| Compound | Space group | System | Method | Remark | Result |
|---|---|---|---|---|---|
| Co6FeW | P4/mmm, tetragonal | - | PBEsol | not the ground state; doubtful | magnetic moment 0.00 μ_B/atom |
| Pt2Ag7 | I4/mmm, tetragonal | - | PET-OMat-S (machine-learned potential) | - | formation energy 0.00 eV/atom |
| CH7N7O4 | Pc, monoclinic | -3% biaxial strain parallel to (001) | r2SCAN+D3(BJ) | doubtful | directional harmonic mean hole mass ⟨1/mh*⟩⁻¹ 3.923 m_e |
| Ru4W4Ta | I4/mmm, tetragonal | - | HSE06 | - | density of states within about 0.2 eV of the Fermi energy 0.529 states/eV per atom |
| AlGa7As2Sb6 | Pm, monoclinic | +2.4% biaxial strain parallel to (001) | PET-OMAD-S+D3(BJ) (machine-learned potential) | - | total energy per atom referenced to zero strain 6.887 meV atom⁻¹; average of the two in-plane principal stresses (tension taken as positive) 1.702 GPa |
| Zn3Cd3S2Se4 | Pm, monoclinic | - | MGGAC | - | me* 0.18 m_e |
| NOCl | Pnma | - | r2SCAN+D3(BJ) | - | computed energy gap 1.84 eV |
| cubic perovskite SrSiO3 | - | (001)-plane biaxial strain: -1.5%, cell clamped out of plane | r2SCAN | - | computed energy gap 4.11 eV |
| CuCoTi | I4mm, tetragonal | +2.4% biaxial strain parallel to (001) | EAM (force field) | doubtful: it relaxed to a cell whose proportions differ from the given one's by over 8% | total energy per atom referenced to zero strain 3.539 meV atom⁻¹; average of the two in-plane principal stresses (tension taken as positive) 1.872 GPa |
| Co3Fe5 | I4/mmm, tetragonal | - | PBEsol | - | magnetic moment 2.28 μ_B/atom |
| HfAgScS4 | Imma, orthorhombic | - | LDA | - | directional harmonic mean hole mass ⟨1/mh*⟩⁻¹ 0.341 m_e |
| BiSc2S | R-3m, rhombohedral | - | MGGAC | - | density of states within about 0.2 eV of the Fermi energy 0.479 states/eV per atom; avg. Fermi velocity vF 4.628 10⁵ m/s |
| MnRb2CsO4 | I-42m, tetragonal | at a pressure of 0.5 GPa | HSE06 | - | highest spin moment of any atom 1.655 μ_B |
| Lu2MgSiSe6 | R-3, rhombohedral | - | r2SCAN | - | me* 0.26 m_e |
| β-V2O5 | - | (001)-plane biaxial strain: +2%, cell clamped out of plane | vdW-DF-C09 | doubtful | me* 1.09 m_e |
| Al5AgIrY | C2/m, monoclinic | - | M11-L | - | computed energy gap 0.00 eV |
| FeLiSe2 | I4_1/amd, tetragonal | - | PBEsol | - | lattice parameter along the a axis 5.046 angstrom; c-axis length 10.61 angstrom; ρ_calc 5.428 g cm⁻³; mean distance to the closest neighbouring atom 2.415 angstrom; shortest distance between iron and a neighbouring atom 2.374 angstrom |
| HfAg | P4/nmm | - | LDA | doubtful: it includes the strain energy of another functional's geometry | formation energy -0.17 eV/atom |
| AgCd2InSe4 | I-42m | - | PET-OMAD-S+D3(BJ) (machine-learned potential) | - | formation energy -0.38 eV/atom |
| CdPbSe2 | Pmc2_1, orthorhombic | - | PBEsol | without LO-TO splitting | ω_max(Γ) 191 cm⁻¹ |
| Ir2RbCs3Cl2Br10 | Pmm2, orthorhombic | at a pressure of 8 GPa | HSE12 | doubtful: the run may have ended in a false, metastable or unconverged electronic or spin state | highest spin moment of any atom 0.005 μ_B |
| PbSnPd5 | P4/mmm, tetragonal | - | PET-MAD-S 1.6 (machine-learned potential) | - | V/N 18.0 Å³/atom |
| Al2Ag2STe3 | P1, triclinic | 50% unlike-species pairs, P1 ordering | r2SCAN | - | V/N 28.0 Å³/atom |
| ScYN2 | C2, monoclinic | - | PBEsol | - | computed energy gap 0.00 eV |
| AuSi6F5 | Cmcm, orthorhombic | - | HSE06+D3(BJ) | doubtful: it includes the strain energy of another functional's geometry | formation energy -0.93 eV/atom |
| FeBa2O5 | I4mm, tetragonal | parallel spin alignment | SOGGA | doubtful: the average over energy may be far from the value at the Fermi level itself, and can even change the other way | density of states within about 0.4 eV of the Fermi energy 0.459 states/eV per atom |
| Sn2InAuNi8 | P3m1, trigonal | - | r2SCAN | - | density of states within about 0.4 eV of the Fermi energy 0.824 states/eV per atom |
| HfCu2SSe2 | C2/m, monoclinic | under uniaxial strain of +1.2% in the [010] direction | HSE06 | - | computed smallest direct gap 1.767 eV; total energy per atom referenced to zero strain 0.653 meV atom⁻¹; uniaxial tensile stress (negative in compression) 0.998 GPa |
| Nb3TiC2Sn2 | P3m1 | - | PBEsol | without LO-TO splitting | ω_max(Γ) 657 cm⁻¹ |
| Ba3Sb2P | P-62m, hexagonal | - | MACE-MPA-0 (machine-learned potential) | - | second-order elastic constant C44 19.26 GPa; ν (Hill average) 0.280; isotropic aggregate VP 3.338 km/s; aggregate shear-wave velocity VS 1.844 km/s; Debye temperature from elastic wave velocities 179.0 K |
| PS2 | P-3m1, trigonal | - | r2SCAN+D3(BJ) | - | density of states within about 0.2 eV of the Fermi energy 0.343 states/eV per atom; avg. Fermi velocity vF 6.212 10⁵ m/s; arithmetic mean of the Voigt and Reuss shear moduli 25.61 GPa; E_VRH 65.53 GPa; second-order elastic constant C11 177.3 GPa; second-order elastic constant C12 72.20 GPa |
| MgS | R3m, rhombohedral | - | rVV10 | - | directional harmonic mean hole mass ⟨1/mh*⟩⁻¹ 0.745 m_e |